First-principles data

r2SCAN+rVV10 predicts that Sr-site co-substituted SrZrO3 perovskite (1 La + 1 Li, 8-f.u. cell) (lowest-energy ordering sampled, stress-free Pm structure, pseudocubic axes labeled so that a ≤ b ≤ c) (remark: not checked against measurements; includes local shifts around the defects) has an average polar shift of Zr in the a direction of 0.027 Å, a mean Zr polar displacement ⟨ub⟩ of 0.000 Å and an average polar displacement of Zr along c of 0.052 Å.